Simulation summary

Calculations on AgZnGaSe3 (Cm) with DFT (PBEsol) (remark: doubtful: the gap is so narrow that the bands may be crossed or inverted) yield a calculated band gap of 0.02 eV.
With r2SCAN meta-GGA, we obtain for ZnCuSb2 (Amm2) a phonon-limited resistivity at 300 K of 16.6 μΩ cm.
With vdW-DF2, we obtain for LiAuH2 (R-3m) (-2% uniaxial strain along [11-20]) a volume of 12.1 Å³/atom.
Calculations on CaYIr4 (F-43m) (+1% biaxial strain in the (001) plane) with OFR2 yield a density of states within about 0.2 eV of the Fermi level of 0.884 states/eV per atom, an energy relative to the unstrained cell of 2.632 meV/atom and a mean in-plane stress, positive in tension of 2.543 GPa.